DFT results

| formula | space group | system | functional | remark | result |
|---|---|---|---|---|---|
| amorphous mixed oxide of indium, gallium and zinc in the atomic proportions 1:2:1 | - | O atom (bonded to 1 In, 2 Ga and 1 Zn at 1.86 to 2.35 Å), pristine structure from quench run 8 | r2SCAN with semicore states | such values missed their lab check; a learned potential made the glass | ¹⁷O quadrupole coupling C_Q (eQV_zz/h) 1.97 MHz |
| β-Si₃N₄ | - | magnesium at the silicon position neighboring titanium at the silicon position, charge -1, spin 1/2, about C1 symmetry, nucleus: N with 3 Si at 1.74 to 1.76 Å, 2.86 Å from the atom with the most spin | HSE06 | - | atomic p spin population ρp (PAW sphere) 0.056 electrons |
| Si dangling-bond defect of the Si_2O≡Si type near the interface of Al₂O₃ on Si(001) | - | 0.6 Å into the Si from interface 2, the lower (001) face of Si against Al2O3, total charge 0, reaction: Si-H + HF → Si-F + H2 | RPBE | one path at one site in one model; not checked against measurements | Ea,fwd 0.46 eV; backward barrier 1.56 eV; reaction energy -1.10 eV |
| Zr(CH3)2Cp adsorbed on Al-terminated D023-ZrAl3(110) | - | - | rev-vdW-DF2 | this method missed its lab check | formation energy referenced to solid Zr and gas-phase CH₄ and H₂ 4.46 eV |
| amorphous mixed oxide of indium, gallium and zinc in the atomic proportions 4:1:1 | - | O atom (bonded to 2 In, 1 Ga and 1 Zn; 2.96 Å from the defect) at an O vacancy (charge 0; the missing O was bonded to 4 In; nearest metals In at 1.6 Å, In at 1.9 Å, In at 2.0 Å, In at 2.7 Å and In at 3.6 Å) | LAK on r2SCAN geometries | such values missed their lab check; a learned potential made the glass; the sign means little, as η is near 1 | ¹⁷O quadrupole coupling C_Q (eQV_zz/h) -1.95 MHz |
| vacancy on the P site near the interface of Al₂O₃ and In-terminated InP (001) | - | 1.9 Å into the InP from interface 2, the lower cation-terminated (001) face of InP against Al2O3, at a site bonded to 4 In | HISS | one site in one model; shallow levels aren't counted; the defect moves or rebonds away from this site; includes a wider rearrangement of the stack | equilibrium charge state with EF = E_VBM of InP 3 e; stable charge state at the CBM of InP 1 e |
| the gas-phase protolysis MoF5 + (CH3)2NNH2 → Mo(CH3N(CH3)NH)F4 + HF | - | - | ωB97M-V//ωB97X-D3(BJ) | this method missed its lab check on transition metals' reaction enthalpies | ΔH of reaction at 298 K -62.6 kJ mol⁻¹; Gibbs free energy of reaction at 100 °C and 1 bar -45.3 kJ mol⁻¹; Gibbs free energy of reaction at 200 °C and 1 bar -41.2 kJ mol⁻¹; Gibbs free energy of reaction at 300 °C and 1 bar -37.5 kJ mol⁻¹; Gibbs free energy of reaction at 400 °C and 1 bar -33.9 kJ mol⁻¹ |
| clean tetragonal W₂N(001) with the β-Mo₂N structure | - | ordered monolayer of the amine C12H27N (R-NH2 → RNH2*, R = dodecyl), molecules packed at 3.64 per nm², 2 to a cell | BEEF-vdW on rev-vdW-DF2 geometries | this kind of calculation missed its lab check; such changes were mostly too negative | work function shift ΔΦ on coating -2.22 eV |
| cubic Pt | Fm-3m, #225 | substitutional S (Pt site) at the 1/2⟨110⟩ dislocation of 60° character, slip vector 1/2⟨110⟩ on (111), line sense along ⟨110⟩, one defect per 8.3 Å of dislocation length | PBEsol | the same calculation in r2SCAN missed its lab check in other metals | binding energy to the dislocation (positive = attractive) 1.12 eV |
| polar Pca2₁ phase of HfO₂ with 6.25 cat.% Al and H on 3.12% of anion sites | - | cell and ions relaxed to zero stress, single Hf₃₀Al₂O₆₂H₂ SQS cell, single-domain state, 1 along the long axis, 3 along P measured from the fluorite phase | PBEsol | not checked against measurements | d33 -2.9 pm/V; d31 -3.3 pm/V; d32 -1.9 pm/V; d15 -4.1 pm/V; d24 7.3 pm/V; d33,f (clamped film, along c) -4.52 pm/V |
| (001)-oriented polar orthorhombic Hf₀.₅Zr₀.₅O₂ film (space group Pca2_1) between two short-circuited TiC(110) electrodes | - | 8 cation planes thick, ordered alloy, rock-salt TiC strained to fit the film, single domain, polarization counted from cubic fluorite | LDA on r2SCAN+rVV10 geometries | the same calculation in HSE06 missed its lab check; an electrode reconstructed; an interface reacted | electron SBH at the interface on the tail side of the polarization vector 1.57 eV; conduction-band offset from the electrode Fermi level (P toward the interface) 1.06 eV; p-type Schottky barrier with polarisation pointing away from the interface 2.42 eV; p-type Schottky barrier with polarisation pointing towards the interface 2.93 eV |
| reaction Ni(CO)₄(g) + 2 Si₂H₆(g) → NiSi₂(s) + 4 CO(g) + 2 H₂(g) + 2 SiH₄(g), per Ni(CO)₄ consumed | - | - | optB88-vdW//rev-vdW-DF2 | this method missed its lab check, putting depositions too far uphill | reaction energy (electronic) 1.38 eV; ΔG_rxn (200 °C, each gas at 1 bar) -1.73 eV; ΔG_rxn (300 °C, each gas at 1 bar) -2.31 eV; ΔG_rxn (400 °C, each gas at 1 bar) -2.89 eV |
| hexagonal NbSi₂ | P6₂22, #180 | freestanding 1.76-nm-thick (0001)-oriented thin film, 8 atomic layers thick, [10-10] transport direction, T = 300 K | PBEsol + non-self-consistent spin-orbit coupling on rescaled r2SCAN geometries | not checked against measurements | Sharvin conductance per unit width 9.07 G₀/nm; Sharvin conductance per unit cross section GSh/A 0.402 ×10¹⁵ S/m²; ballistic conductance per unit area normalised by its bulk value 1.15; conductivity ratio σ/σ_bulk assuming equal, constant relaxation times 0.809 |
| aqueous speciation reaction [VO(OH)₃] + C₆H₈O₇ = [VO(C₆H₆O₇)(OH)(H₂O)] + H₂O | - | ligand, in any protonation state: citrate | ωB97M-V/SMD//B3LYP-D4 with no outer waters | not checked against measurements, and ωB97M-V/SMD's mean absolute error on binding constants is 9.3 log units | logarithmic equilibrium constant log K at 25 °C 0.1; standard Gibbs free energy change for the reaction at 25 °C -0.8 kJ mol⁻¹ |
| gas-phase ion-pair formation e⁻ + B(NMe2) → B⁻ + NMe2⁺ (rearranged) + e⁻ | - | - | ωB97M-V//ωB97X-D3(BJ) | not checked against measurements | thermodynamic threshold (T = 0 K) 10.69 eV |
| wurtzite-type ZnO with beryllium substituted on 25% of the cation sites | - | (0001) film, -3% biaxial strain, Zn₃₆Be₁₂O₄₈ SQS cell, homogeneous polarization switching via the h-BN-like structure | r2SCAN+rVV10 | this method missed its lab check; real films switch at far lower fields | Ec,int from the path's maximum slope, forward direction 45.0 MV/cm; intrinsic coercive field from max. dE/dP along the path, backward switching 48.6 MV/cm |